* MgPt7Bi2P2 in I4/mmm: r2SCAN meta-GGA plasma frequency 4.16 eV, rms Fermi velocity 5.30 ×10⁵ m/s, resistivity times mean free path 17.1 ×10⁻¹⁶ Ω m², lowest plasma frequency 3.22 eV, highest plasma frequency 4.56 eV, resistivity times mean free path along best axis 14.4 ×10⁻¹⁶ Ω m²